Computed values

SnGeO2 [P4mm] by SevenNet-l3i5 (machine-learned potential) (remark: doubtful: it includes the strain energy of another functional's geometry) => enthalpy of mixing ΔH<sub>mix</sub> from the P4/nmm end members SnO and GeO 16.84 meV per atom